First-principles data

With r2SCAN+rVV10, we obtain for a neutral Sr vacancy in SrZr2Pt2 (I4/mmm) (25-atom cell) a density of states within about 0.4 eV of the Fermi level of 0.561 states/eV per atom.
Calculations on LaRuPdSi2 (I-4m2) with PBEsol yield a density of states within about 0.4 eV of the Fermi level of 0.549 states/eV per atom.
With PBEsol, we obtain for LaRhSi (P213) a density of states within about 0.4 eV of the Fermi level of 0.465 states/eV per atom.
With HSE06, we obtain for substitutional Pb on the Ge site (PbGe) in La10Ge3As3 (P-62m) (1/6 substitution) a density of states within about 0.4 eV of the Fermi level of 0.736 states/eV per atom.
With PBEsol, we obtain for Sc3As2S (C2/c) a density of states within about 0.4 eV of the Fermi level of 0.316 states/eV per atom.
Calculations on Ca6AgGa5 (Cmmm) with PBEsol yield a density of states within about 0.4 eV of the Fermi level of 0.503 states/eV per atom, a shear modulus (Hill average) of 27.18 GPa, a Young's modulus (Hill average) of 67.18 GPa, a Poisson's ratio (Hill average) of 0.236, a longitudinal speed of sound in a polycrystal of 4.391 km/s and a transverse speed of sound in a polycrystal of 2.583 km/s.
With BEEF-vdW, we obtain for substitutional Ca on the Ag site (CaAg) in L12 Pt3Ag (Pm-3m) (1/8 substitution) a density of states within about 0.4 eV of the Fermi level of 0.865 states/eV per atom.
With PBEsol, we obtain for ordered LuTe0.5Se0.25S0.25 (P2/m) a density of states within about 0.4 eV of the Fermi level of 0.373 states/eV per atom, a shear modulus (Hill average) of 34.89 GPa, a Young's modulus (Hill average) of 91.76 GPa, a highest zone-centre vibration of the computed cell of 329.5 cm⁻¹, a Poisson's ratio (Hill average) of 0.315 and a longitudinal speed of sound in a polycrystal of 3.676 km/s.
With r²SCAN, we obtain for a neutral Sr vacancy (VSr) in Sr2Fe3O3S2 (Pbam) (40-atom supercell) a density of states within about 0.4 eV of the Fermi level of 0.305 states/eV per atom, a spin polarisation near the Fermi level of -51.47 %, a net spin moment of the cell of 47.58 μB and a largest spin moment on one atom of 3.574 μB.
Calculations on a neutral interstitial C atom (C(i)) in MnFe6CoB4 (Cmm2) (36-atom supercell) with PBEsol yield a density of states within about 0.4 eV of the Fermi level of 0.896 states/eV per atom, a spin polarisation near the Fermi level of -1.64 %, a net spin moment of the cell of 31.77 μB and a largest spin moment on one atom of 1.945 μB.
With MVS, we obtain for TaWMo2Ge4Si4 (Imm2) a density of states within about 0.4 eV of the Fermi level of 0.250 states/eV per atom.
With r²SCAN, we obtain for Sc2ZrGa9 (P4/mmm) a density of states within about 0.4 eV of the Fermi level of 0.369 states/eV per atom.
Calculations on Pd5SnSe (P4/mmm) with HISS yield a density of states within about 0.4 eV of the Fermi level of 0.413 states/eV per atom.
Calculations on SrAg6Sn2 (P4/mmm) with r2SCAN+SOC yield a density of states within about 0.4 eV of the Fermi level of 0.283 states/eV per atom.
Calculations on CaHg2 (P6/mmm) with LDA yield a density of states within about 0.4 eV of the Fermi level of 0.470 states/eV per atom.
With r²SCAN, we obtain for Ge substituting for Si (next to 2 Pd, 4 Pt and 2 Si) in PtPdSi2 (Pmc21) (25% Ge) a density of states within about 0.4 eV of the Fermi level of 0.248 states/eV per atom.
Calculations on Ti3CrC4 (R-3m) with PBEsol yield a density of states within about 0.4 eV of the Fermi level of 0.423 states/eV per atom, a spin polarisation near the Fermi level of 6.00 % and a largest spin moment on one atom of 0.162 μB.
With N12, we obtain for a neutral Mn vacancy (VMn) in LaMnRuC2 (I-4m2) (25-atom supercell) a density of states within about 0.4 eV of the Fermi level of 0.696 states/eV per atom, a spin polarisation near the Fermi level of -4.44 %, a net spin moment of the cell of 0.795 μB and a largest spin moment on one atom of 0.220 μB.
Calculations on Mn substituting for Mg in MgGd3O (R-3m) (1 in 6) with PBEsol yield a density of states within about 0.4 eV of the Fermi level of 1.218 states/eV per atom, a spin polarisation near the Fermi level of -1.68 %, a net spin moment of the cell of 3.569 μB and a largest spin moment on one atom of 6.973 μB.
With PBEsol, we obtain for Hf2ZnC (R-3m) a density of states within about 0.4 eV of the Fermi level of 0.403 states/eV per atom.
Calculations on P substituting for As (site 1 of 3) in CuGe3As4 (Pmn21) (1 in 16) with HISS yield a density of states within about 0.4 eV of the Fermi level of 0.119 states/eV per atom.
Calculations on substitutional Ga on the Ge site (GaGe) in Sc3ZnAl3Ge2 (P31m) (1/6 substitution) with HSE06 yield a density of states within about 0.4 eV of the Fermi level of 0.365 states/eV per atom.
Calculations on Ag substituting for Ni in SrNiAl2 (R3m) (12.5% Ag) with PBEsol yield a density of states within about 0.4 eV of the Fermi level of 0.586 states/eV per atom.
With PBEsol, we obtain for Pd substituting for Au (next to 2 In, 2 Sb and 2 Sn) in Au4InSnSb2 (I4/mmm) (1 in 16) (remark: doubtful) a density of states within about 0.4 eV of the Fermi level of 0.476 states/eV per atom.